Calculated properties

With CCSD(T)//ωB97X-D3(BJ), we obtain for the gas-phase DEA reaction Zr(O)H + e⁻ → ZrH⁻ + O (remark: not checked against measurements; some of this molecule's thresholds have a large triples correction) a reaction threshold energy from thermochemistry at 0 K of 7.23 eV.
With B2GP-PLYP-D3(BJ)//ωB97X-D3(BJ), we obtain for the gas-phase dissociative ionization e⁻ + TiI → Ti⁺ + I + 2 e⁻ (remark: not checked against measurements; includes a large, rough spin-orbit shift) a reaction threshold energy from thermochemistry at 0 K of 9.74 eV.
With r2SCAN-D4//ωB97X-D3(BJ), we obtain for the gas-phase dissociative electron attachment e⁻ + BH2(OiPr) → BH(OiPr) + H⁻ (remark: not checked against measurements) a reaction threshold energy from thermochemistry at 0 K of 3.53 eV.
Calculations on the gas-phase dissociative ionization e⁻ + BCl2(SMe) → BCl2⁺ + SMe + 2 e⁻ with PBE0-D3(BJ)//ωB97X-D3(BJ) (remark: not checked against measurements) yield a reaction threshold energy from thermochemistry at 0 K of 11.79 eV.
With PBE0-D3(BJ)//ωB97X-D3(BJ), we obtain for the gas-phase ion-pair formation e⁻ + InBr3(NCMe) → InBr3⁻ + MeCN⁺ + e⁻ (NCMe: acetonitrile) (remark: not checked against measurements) a reaction threshold energy from thermochemistry at 0 K of 10.17 eV.
Calculations on the gas-phase dissociative electron attachment e⁻ + Ti(C5Me5) → Ti⁻ + C5Me5 with PBE0-D3(BJ)//ωB97X-D3(BJ) (remark: not checked against measurements; a ground state's spin is unsure) yield a reaction threshold energy from thermochemistry at 0 K of 3.17 eV.
Calculations on the gas-phase dissociative ionization e⁻ + PhCF3 → C7H5F2⁺ (SMILES F[C](F)c1ccccc1) + F + 2 e⁻ (parent molecule: trifluoromethylbenzene) with ωB97M-V//ωB97X-D3(BJ) yield a reaction threshold energy from thermochemistry at 0 K of 11.96 eV.
With r2SCAN-D4//ωB97X-D3(BJ), we obtain for RuF⁺ formation from gas-phase RuHF (e⁻ + RuHF → RuF⁺ + H + 2e⁻) (remark: not checked against measurements; a ground state's spin is unsure) a reaction threshold energy from thermochemistry at 0 K of 11.02 eV.
With CCSD(T)//ωB97X-D3(BJ), we obtain for the SnH2⁻ + CF3 channel of dissociative attachment to SnH2(CF3) in the gas phase (remark: not checked against measurements) a reaction threshold energy from thermochemistry at 0 K of 0.48 eV.
Calculations on the gas-phase electron-impact dissociative ionization SiH2(OH)2 + e⁻ → OH⁺ + SiH2(OH) + 2e⁻ with ωB97M-V//ωB97X-D3(BJ) (remark: not checked against measurements) yield a reaction threshold energy from thermochemistry at 0 K of 18.60 eV.
With CCSD(T)//ωB97X-D3(BJ), we obtain for the gas-phase dissociative electron attachment e⁻ + RuMeF2 → RuMeF + F⁻ (remark: not checked against measurements) a reaction threshold energy from thermochemistry at 0 K of 1.34 eV.
Calculations on the electron-impact fragmentation of SiF3I gas into the cation SiF2I⁺ and the atomic anion F⁻ with B2GP-PLYP-D3(BJ)//ωB97X-D3(BJ) (remark: not checked against measurements) yield a reaction threshold energy from thermochemistry at 0 K of 11.39 eV.
Calculations on the gas-phase dissociative ionization e⁻ + Co(CO)(NO)(NCMe) → Co(NO)(NCMe) + CO⁺ + 2 e⁻ (NCMe: acetonitrile) with B2GP-PLYP-D3(BJ)//ωB97X-D3(BJ) (remark: not checked against measurements) yield a reaction threshold energy from thermochemistry at 0 K of 15.78 eV.
With CCSD(T)//ωB97X-D3(BJ), we obtain for the gas-phase DEA reaction AlCl3(C2H4) + e⁻ → AlCl2(C2H4)⁻ + Cl (remark: not checked against measurements) a reaction threshold energy from thermochemistry at 0 K of 2.29 eV.
Calculations on the gas-phase dissociative electron attachment e⁻ + BH2(OtBu) → BH2 + OtBu⁻ with PBE0-D3(BJ)//ωB97X-D3(BJ) (remark: not checked against measurements) yield a reaction threshold energy from thermochemistry at 0 K of 4.17 eV.
With ωB97M-V//ωB97X-D3(BJ), we obtain for the gas-phase DEA reaction RhF4 + e⁻ → RhF3⁻ + F (remark: not checked against measurements; a ground state's spin is unsure) a reaction threshold energy from thermochemistry at 0 K of -1.18 eV.
With ωB97M-V//ωB97X-D3(BJ), we obtain for the gas-phase dissociative electron attachment e⁻ + Ru(CO)3(thf) → Ru(CO)3⁻ + THF (thf: tetrahydrofuran) (remark: not checked against measurements) a reaction threshold energy from thermochemistry at 0 K of -0.36 eV.
Calculations on the gas-phase ion-pair formation e⁻ + SiMe2(tBu) → SiMe2⁻ + tBu⁺ + e⁻ with B2GP-PLYP-D3(BJ)//ωB97X-D3(BJ) (remark: not checked against measurements) yield a reaction threshold energy from thermochemistry at 0 K of 8.61 eV.
Calculations on the gas-phase dissociative ionization e⁻ + In(MeCp)Me2 → InMe2 + MeCp⁺ + 2 e⁻ with ωB97M-V//ωB97X-D3(BJ) (remark: not checked against measurements; a ground state's spin is unsure) yield a reaction threshold energy from thermochemistry at 0 K of 10.50 eV.
With PBE0-D3(BJ)//ωB97X-D3(BJ), we obtain for the gas-phase dissociative electron attachment e⁻ + LaCl2 → LaCl + Cl⁻ (remark: not checked against measurements; a ground state's spin is unsure) a reaction threshold energy from thermochemistry at 0 K of 1.68 eV.
With r2SCAN-D4//ωB97X-D3(BJ), we obtain for the gas-phase dissociative electron attachment e⁻ + Mo(MeCp)(CO) → Mo(MeCp)⁻ + CO (remark: not checked against measurements; a ground state's spin is unsure) a reaction threshold energy from thermochemistry at 0 K of 1.42 eV.
With B2GP-PLYP-D3(BJ)//ωB97X-D3(BJ), we obtain for the gas-phase dissociative ionization e⁻ + SiMe3(OiPr) → SiMe2(OiPr)⁺ + CH3 + 2 e⁻ (remark: not checked against measurements) a reaction threshold energy from thermochemistry at 0 K of 9.65 eV.
Calculations on the gas-phase dissociative ionization e⁻ + HiPr-fmd → CH3CHNHCHNCH(CH3)2⁺ + CH3 + 2 e⁻ (parent molecule: N,N'-diisopropylformamidine) with PBE0-D3(BJ)//ωB97X-D3(BJ) yield a reaction threshold energy from thermochemistry at 0 K of 9.14 eV.
With B2GP-PLYP-D3(BJ)//ωB97X-D3(BJ), we obtain for the gas-phase dissociative ionization e⁻ + GaCl3(SMe2) → GaCl2(SMe2)⁺ + Cl + 2 e⁻ (remark: not checked against measurements) a reaction threshold energy from thermochemistry at 0 K of 10.83 eV.
With ωB97M-V//ωB97X-D3(BJ), we obtain for the Mo(CO)3⁻ + PF3 channel of dissociative attachment to Mo(CO)3(PF3) in the gas phase (remark: not checked against measurements) a reaction threshold energy from thermochemistry at 0 K of 0.33 eV.
With PBE0-D3(BJ)//ωB97X-D3(BJ), we obtain for the gas-phase ion-pair formation e⁻ + SnF4(py) → SnF3(py)⁺ + F⁻ + e⁻ (py: pyridine) (remark: not checked against measurements) a reaction threshold energy from thermochemistry at 0 K of 8.43 eV.
Calculations on Fe(CO)4⁺ formation from gas-phase FeI(CO)4 (e⁻ + FeI(CO)4 → Fe(CO)4⁺ + I + 2e⁻) with ωB97M-V//ωB97X-D3(BJ) (remark: not checked against measurements; far from the other functionals; a ground state's spin is unsure) yield a reaction threshold energy from thermochemistry at 0 K of 9.13 eV.
With ωB97M-V//ωB97X-D3(BJ), we obtain for the gas-phase dissociative ionization e⁻ + SnMe(OMe)3 → Sn(OMe)3 + CH3⁺ + 2 e⁻ (remark: not checked against measurements) a reaction threshold energy from thermochemistry at 0 K of 12.63 eV.
Calculations on the loss of Cl⁻ from Zr(SiCl3)Cl3 on gas-phase electron attachment to leave neutral Zr(SiCl3)Cl2 with PBE0-D3(BJ)//ωB97X-D3(BJ) (remark: not checked against measurements) yield a reaction threshold energy from thermochemistry at 0 K of 1.02 eV.
With PBE0-D3(BJ)//ωB97X-D3(BJ), we obtain for the gas-phase dissociative ionization e⁻ + Mo(OH)4 → Mo(OH)3⁺ + OH + 2 e⁻ (remark: not checked against measurements; a ground state's spin is unsure) a reaction threshold energy from thermochemistry at 0 K of 11.02 eV.
Calculations on the gas-phase dissociative ionization e⁻ + InH2Et → InH2⁺ + C2H5 + 2 e⁻ with PBE0-D3(BJ)//ωB97X-D3(BJ) (remark: not checked against measurements) yield a reaction threshold energy from thermochemistry at 0 K of 9.08 eV.
With ωB97M-V//ωB97X-D3(BJ), we obtain for the gas-phase ion-pair formation e⁻ + HfI(NMe2) → HfI⁺ + NMe2⁻ + e⁻ (remark: not checked against measurements; spin-contaminated) a reaction threshold energy from thermochemistry at 0 K of 10.49 eV.